At the HSE06 at r2SCAN's lattice level, the B-In pair (B_Ga–In_Ga) in α-gallium mononitride (charge 0, C1 symmetry, local vibrational mode: the 3rd highest of 7 found about its light atoms) (remark: the defect has a further local mode, which wasn't calculated; may lie within the host's longitudinal optical band) shows a harmonic wavenumber ν̃ of 770 cm^-1. At the LAK on r2SCAN geometries level, an O atom (bonded to 2 In and 1 Ga at 1.88 to 2.14 Å) in non-crystalline In–Ga–Zn oxide with [In]:[Ga]:[Zn] = 2:3:1 (defect-free, quenched sample 5) (remark: such values missed their lab check; a learned potential made the glass) shows a ¹⁷O quadrupolar coupling constant C_Q of 4.85 MHz. At the PBEsol level, diffusion of the Sn_Zr-V_Zr complex in rock-salt zirconium(III) nitride in Fm-3m (path: the lowest for long-range travel) (remark: not checked against measurements) shows an E_mig of 4.08 eV. According to r²SCAN, F interstitial at the Si-core 30° basal Shockley partial dislocation in carborundum (SiC) in P63mc (4H polytype, Burgers vector 1/3⟨1-100⟩, line along ⟨11-20⟩, glide plane (0001), core structure: glide set, with its core atoms paired along the line, one defect per 12.3 Å of line) (remark: not checked against measurements) has a charge transition level ε(+1/0) at the dislocation core, relative to the bulk VBM of 1.41 eV and a charge transition level ε(+1/-1) in the bulk, relative to the VBM of 0.52 eV.